Calculated properties

Calculations on V_O with NH added, near the amorphous HfO₂/amorphous InGa₃Zn₂O₈ interface (0.7 Å into the amorphous InGa3Zn2O8 from interface 1) with r²SCAN (remark: one site in one model; a nearby site is lower; a lower state of another sort isn't counted; a lower structure may be missing; includes a wider rearrangement of the stack; not checked against measurements) yield a binding energy (positive if bound) relative to a free NH radical (charge +2 before and after) of 2.16 eV.
Calculations on gaseous SiEt2Cl2 (name: dichlorodiethylsilane) with PBE0-D3(BJ)//ωB97X-D3(BJ) (remark: this method's mean absolute error is over its lab check's limit; the ion is at best metastable) yield an adiabatic electron affinity of -0.01 eV.
Calculations on the reactant complex of the gas-phase reaction Al(CH3CH(CH3)O)(CH3)2 + B(OH)(OSiH3)2 → Al(OB(OSiH3)2)(CH3)2 + CH3CH(CH3)OH (singlet; second reactant: a molecular model of boron's hydroxyl; surface modeled: silica) with ωB97X-D3(BJ) yield a Al-O distance (bond that the reaction breaks) of 1.86 Å, a Al-O Mayer bond order (bond that the reaction breaks) of 0.61, a H-O distance (bond that the reaction breaks) of 0.96 Å, a H-O Mayer bond order (bond that the reaction breaks) of 0.90, a Al-O distance (bond that the reaction forms) of 1.89 Å and a Al-O Mayer bond order (bond that the reaction forms) of 0.62.
With r2SCAN+rVV10, we obtain for a t-ZrO₂ (110) slab in vacuum (P42/nmc, 6 cation layers) (indexed on a 3.6 × 3.6 × 5.2 Å cell, with 2 × (O replaced by NH) on each face per 26 Å² cell) (remark: not checked against measurements; it may have no barrier to the lower form; only metastable) a mean bond length of O bound to 4 cations (at the surface) of 2.25 Å and a mean Bader charge of O bound to 4 cations (at the surface) of -1.35 e.
Calculations on an O atom (bonded to 3 In and 1 Zn; 2.70 Å from the defect) at an O vacancy holding two H (charge 0; as two H on metals; the missing O was bonded to 3 In and 1 Zn; nearest metals In at 2.1 Å, In at 2.2 Å, Zn at 2.3 Å, In at 3.1 Å and In at 3.2 Å) in amorphous mixed oxide of indium, gallium and zinc in the atomic proportions 10:1:1 with HSE06 on r2SCAN geometries (remark: such values missed their lab check; a learned potential made the glass) yield a quadrupole coupling C_Q of ¹⁷O of 1.94 MHz.
With optB88-vdW//rev-vdW-DF2, we obtain for the reaction Mo(CH3NCH2)(N(CH3)2)3* → Mo(N(CH3)2)3* + CH3NCH2* on Mo(110) (remark: the same calculation in rev-vdW-DF2 missed its lab check) an activation barrier from the adsorbed reactant of 0.37 eV.
Calculations on a Zn atom (neighbours O at 1.97, 1.98 and 2.00 Å; H at 1.66 Å; nearest metal Zn at 2.99 Å; 1.66 Å from the defect) at interstitial H (charge -1; as H on metal; nearest metals Zn at 1.7 Å, Zn at 1.7 Å, Ga at 2.8 Å, Zn at 3.0 Å and In at 3.1 Å) in amorphous In-Ga-Zn oxide (In:Ga:Zn = 5:1:6) with r2SCAN ΔSCF (remark: not checked against measurements; a learned potential made the glass; usually not the lowest form at this charge; without the cell's charged background, about 0.2 eV higher per unit of positive charge) yield a core-level Zn 2p binding-energy shift (relative to its element's mean in the defect-free film) of 0.11 eV.
Calculations on Ge–H bond scission by H₂F₃⁻(aq) in the GeH(GeH₃)₂-H cluster model of germanium (3 further explicit waters, etchant at 1 mol/L, direct path with no adduct) with ωB97M-V/SMD//B3LYP-D4 (remark: this method missed its lab check; ωB97M-V's barriers for Ge and SiGe are far above those from measured etch rates) yield a Gibbs energy barrier at 25 °C (largest rise from the reactants or any minimum reached first) of 134.6 kJ/mol, a log10 of the Eyring rate per bond in s⁻¹ (25 °C, 1 mol/L of etchant) of -10.8 and a log10 of the second-order Eyring rate constant per bond in L mol⁻¹ s⁻¹ (25 °C, dilute limit) of -10.8.
Calculations on an O atom (bonded to 3 In and 1 Ga; 3.48 Å from the defect) at interstitial H (charge -1; as a hydroxyl; nearest metals Ga at 2.6 Å, In at 2.6 Å, In at 2.6 Å, In at 2.7 Å and In at 3.2 Å) in amorphous In-Ga oxide (In:Ga = 1:1) with LAK on r2SCAN geometries (remark: such values missed their lab check; a learned potential made the glass; it may ionize in a larger cell; metals trap two of the electrons, and in HSE06 such forms are almost never as stable as charge +1) yield a quadrupole coupling C_Q of ¹⁷O of 2.77 MHz.
Calculations on the transition state of the gas-phase abstraction Ni(dmap)2 + H → Ni(CH3N(CH2)CH2CH(CH3)O)(dmap) + H2 (doublet path; dmap: 1-dimethylamino-2-propoxide) with ωB97X-D3(BJ) (remark: spin-contaminated) yield a magnitude of the imaginary frequency of 1387 cm-1, a total Hirshfeld charge on the first reactant's atoms of 0.05 e and a net spin population on the first reactant's atoms of 0.59.
With PBE0-D3(BJ)//ωB97X-D3(BJ), we obtain for the gas-phase dissociative electron attachment e⁻ + Ta(CH2Ph)Cl4 → Ta(CH2Ph)Cl3 + Cl⁻ (remark: not checked against measurements) a thermochemical threshold energy at 0 K of 0.23 eV.
With DD-r2SCAN, we obtain for Ge at a substitutional site complexed with a C vacancy (GeC–VC) in C (Fd3̄m) (net spin 1 μB at charge +1 and 2 μB at charge 0) (remark: such barriers missed their lab check, and real ones can be far lower) a Marcus capture barrier (hole capture at charge 0) of 0.53 eV.